Calculated properties

Within DFT-r2SCAN, Mn4Fe2Si3Ge3 in Imm2 is found to have an E_f of -0.12 eV atom⁻¹. Hf2PtH2 in I4/mmm was studied in DFT-r2SCAN, where its mean atomic volume equals 12.5 A^3/atom. Li4BaSb2 in R-3m was studied in DFT-PBEsol, where its mean atomic volume equals 23.9 A^3/atom. FeTaSe3 in P21/m was studied in HSE06+D3(BJ) (remark: not the ground state), where its net magnetic moment μ equals 0.58 μB per atom. TaMoAu2 in Cmmm was studied in DFT-PBEsol (remark: without LO-TO splitting), where its highest Γ-point phonon frequency equals 193 1/cm. InGaAl2N4 in P-42m (+1.6% biaxial strain in the (110) plane) was studied in DFT-PBEsol, where its softest optical mode frequency at q = 0 (negative if unstable) equals 153.6 1/cm, its κl,avg (300 K) equals 73.63 W/(m K), its κph(300 K) perpendicular to the c axis equals 79.98 W/(m K), its phonon thermal conductivity along the c-axis at 300 K equals 60.92 W/(m K) and its directionally averaged lattice thermal conductivity at 300 K without isotope scattering equals 74.90 W/(m K). Au3Si in Pmmm was studied in DFT-HSE06 (remark: doubtful: it includes the strain energy of another functional's geometry), where its E_f equals 0.16 eV atom⁻¹. Within rev-vdW-DF2, epsilon-Ag3Sn in Pmmn is found to have a density of states N(E) averaged over approximately EF ± 0.2 eV of 0.267 states/eV per atom. MgAu2Se4 in I41/a was studied in MACE-MPA-0 (machine-learned potential), where its mean atomic volume equals 23.2 A^3/atom. Within PBEsol+DMFT, Nb2MoPt in Fm-3m is found to have a largest long-lived d-shell local moment in the paramagnetic state of 0.130 μ_B, a largest equal-time local magnetic moment of any d shell of 1.735 μ_B and a mass enhancement m*/m of 1.095. InAl4P3As2 in I-4m2 was studied in DFT-PBEsol, where its elastic constant C13 equals 59.30 GPa, its elastic constant C33 equals 109.8 GPa, its elastic constant C44 equals 50.19 GPa, its VRH Poisson's ratio equals 0.282, its hardness (Vickers, empirical estimate) equals 5.926 GPa and its vL (polycrystal) equals 6.109 km s⁻¹. Within DFT (LDA), NaYSeTe in R3m (remark: without LO-TO splitting) is found to have a highest Γ-point phonon frequency of 209 1/cm. Within DFT-r2SCAN, LaCdZnAl2 in I-4m2 is found to have a room-temperature resistivity of 14.4 μΩ cm. Co2Al2SiGe in Imma was studied in r2SCAN+rVV10, where its mean atomic volume equals 13.6 A^3/atom. ZrNbW2C2 in Pm was studied in SevenNet-0 (machine-learned potential), where its mean atomic volume equals 14.0 A^3/atom. Within PET-MAD-S 1.6 (machine-learned potential), Zn5SSe4 in I-4m2 is found to have an E_f of -0.90 eV atom⁻¹.